First-principles data

PBEsol run on low-cristobalite SiO2(101) (single-silanol coverage: 4.9 nm⁻²), band of the Hf-N stretch of N bonded to two C and Hf (mixed with the rock of CH3 bonded to N; symmetric N-C stretch of CH3 bonded to N; the higher in wavenumber of 2 such; one mode per cell) at the reacting site after the step O-H* + HfCp(NMe2)3 → O-Hf(C5H5)(NMe2)2* + HNMe2, 1.6 nm² surface cell (remark: the product may have lower forms) finished: mean bond length ⟨r⟩ of the stretching bonds = 2.006 angstrom
r2SCAN run on one Sn interstitial in phosphorus-doped silica glass with one P per eight Si, charge state +1, averaged over the lowest-energy site in each cell (remark: this method missed its lab check; the glass is a bond-switching model) finished: nearest-neighbor distance of Sn = 2.26 angstrom
HSE06 run on m-HfO2, hydrogen interstitial defect neighboring a barium-on-hafnium substitution, net spin moment: 0 μB for charge +1, 1 μB for charge 0 (remark: one charge is never the lowest (negative U); such values missed their lab check) finished: energy of the effective phonon mode at charge +1, 1D configuration coordinate for the +1/0 transition = 45 meV, E_rel (q = 0, from the q = +1 geometry) = 4.02 eV, Huang–Rhys factor S for relaxation in charge state 0 from the geometry of charge state +1 = 130, energy of the effective phonon mode at charge 0, 1D configuration coordinate for the +1/0 transition = 29 meV
r2SCAN+rVV10 run on bare RuAl(110), etch step CH3F(g) → CH (on 2 Al and 2 Ru) + F (on 1 Al) + 2 H (each on 1 Al and 2 Ru) (CH3F breaking its C-F bond), 1.00 nm² cell (remark: not checked against measurements; other bonds change too; r2SCAN+rVV10's magnetism here may be an artefact; the saddle may be that of another motion) finished: intrinsic activation energy (relative to the adsorbed reactant) = 0.56 eV, relative energy of the transition state, with the separated reactants as zero = 0.17 eV, transition-state energy relative to the final state, ETS − EFS = 3.22 eV, overall activation barrier (maximum energy increase from any state to a subsequent one) = 0.56 eV
DD-r2SCAN run on β-Si3N4 [P6_3/m], carbon-on-silicon substitution neighboring an aluminum-on-silicon substitution, ground-state configuration in each charge state (remark: not checked against measurements) finished: relaxation volume in charge state -1 with the Fermi level at the valence band maximum = -6.3 Å³, defect relaxation volume in charge state -1 at EF = E_CBM = -8.6 Å³, rate of change of the formation energy with equibiaxial tensile strain in (001), charge -1, Fermi level at the top of the valence band = 181 meV/%, strain derivative of the defect formation energy for uniaxial stress along [100] (tensile strain positive), charge state -1, EF at the VBM, minimum over defect orientations = 40 meV/%, max. dE_f/dε over orientations (uniaxial stress ∥ [100], tensile ε > 0, q = -1, EF = E_VBM) = 70 meV/%
PBEsol on r2SCAN geometries run on initially clean Mo(110) surface with Cl at a coverage of 1.2 × 10¹⁴ cm⁻², recoil ejection of Cl from the surface, Cl knocked outward at 0° to the surface normal, no atom higher, 3 Cl-Mo bonds to the substrate, 0.84 nm² supercell at 0 K (remark: the same calculation in r2SCAN missed its lab check on differences between elements' cohesive energies) finished: energy to remove a neutral Cl atom to infinity without relaxation = 4.74 eV
r2SCAN+rVV10 run on Hf0.5Zr0.5O2:Mg,Ta (3.12 and 6.25 cat%, respectively) in the monoclinic P21/c phase, fully relaxed, single Zr15Hf14Ta2MgO64 SQS finished: mean static relative permittivity at constant strain = 19.0, smallest principal component of the clamped static dielectric tensor = 15.4, intermediate principal static dielectric constant at constant strain = 19.8, greatest principal value of the static relative permittivity tensor at zero strain change = 21.6
r2SCAN-D4//ωB97X-D3(BJ) (ωB97X-V for some structures) run on the reactant complex of the gas-phase protolysis ReCl5 + HCOOH → Re(HCOO)Cl4 + HCl, triplet (remark: not checked against measurements; strong spin-orbit coupling is left out) finished: relative enthalpy ΔH at 298 K (isolated reactants taken as zero) = -79.7 kJ/mol
r2SCAN run on AlSb (F-43m) with Ge on 1.56% of the Al sites (2.7×10²⁰ cm⁻³), periodic array of neutral dopants, at the undoped r2SCAN+rVV10 lattice, no spin-orbit coupling (remark: not checked against measurements) finished: conduction band velocity normalized to the undoped band's at the level one electron per dopant would reach (corrected for the dopant array's band folding) = 0.99, conduction-band unfolding weight at the nominal Fermi energy for one electron per impurity = 92 %, fraction of conduction-band weight on germanium at the level one electron per dopant would fill to = 1.9 %, projection of the pristine host conduction band onto the atom the dopant replaces, at the Fermi energy assuming one electron per dopant = 0.7 %
B2GP-PLYP-D3(BJ)//ωB97X-D3(BJ) run on gas-phase dissociative ionization e⁻ + LaCl3(NMe3) → LaCl2(NMe3)⁺ + Cl + 2 e⁻ (remark: not checked against measurements) finished: thermochemical onset at 0 K = 10.63 eV
r2SCAN run on Cu [Fm-3m], Mn_Cu-B_i pair, cell with 108 lattice sites, defect–defect distance 2.06 Å, 4 bridging host atoms, B 5-fold coordinated to Cu (remark: not checked against measurements; the lone B has another site of nearly the same energy) finished: Eb (positive if bound) = -0.009 eV
r2SCAN+rVV10 run on bare bixbyite Y2O3(111), O atom (in C5HF6O2; bonded to C, and to Y of the surface) of reacted hexafluoroacetylacetone (enol) (split into C5HF6O2 (on Y) and H (on O)), coverage 0.52 per nm² (remark: other products may be lower) finished: bond length d(O-C) = 1.25 angstrom, interatomic distance of the O-Y bond (adsorbate to substrate) = 2.46 angstrom, height h above the top non-H atom of the adsorbate-free slab = 0.7 angstrom
HSE06 run on wurtzite GaN [P6_3mc], interstitial nitrogen neighboring an iron-on-gallium substitution, net spin moment: 4 μB for charge 0, 3 μB for charge -1 finished: configuration coordinate displacement ΔQ for the 0/-1 transition = 1.77 amu^½ Å, max. atomic displacement, 0/-1 = 0.14 angstrom
ωB97M-V/SMD//B3LYP-D4 run on HF2⁻-induced splitting of the Si–N bond of the water-solvated silicon nitride cluster Si(NH2)3-NH2, 1 M etchant, 4 more waters treated explicitly, associative channel (remark: this method missed its lab check; ωB97M-V's Si-N barriers are far below those from measured etch rates) finished: gas-phase electronic component of the free-energy barrier at 25 °C = -1.5 kJ/mol, contribution of implicit solvation to the free energy of activation at 25 °C = -41.7 kJ/mol, ZPE contribution to ΔG‡ at 25 °C = 21.9 kJ/mol, thermal enthalpy contribution to the Gibbs free energy of activation at 25 °C = -2.8 kJ/mol, entropic barrier −TΔS‡ at 25 °C = 55.6 kJ/mol
HISS run on rutile SnO2, technetium-on-tin substitution, net spin moment: 2 μB for charge +1, 3 μB for charge 0 finished: configuration coordinate displacement ΔQ for the +1/0 transition = 1.39 amu^½ Å, max. atomic displacement, +1/0 = 0.11 angstrom
r2SCAN+rVV10 run on α-AlF3(01-12) carrying one AlF3 adspecies, ligand transfer F* + SnCl4 → Cl* + SnFCl3, which hands Cl to the added Al atom (originally bonded to 5 F), 1.92 nm² supercell (remark: not checked against measurements) finished: E_ads before reaction (negative = bound) = -1.53 eV, energy of the separated products relative to the separated reactants = 0.64 eV, reaction energy with products still adsorbed, relative to the separated reactants = -1.41 eV, E_des of the gaseous product = 2.04 eV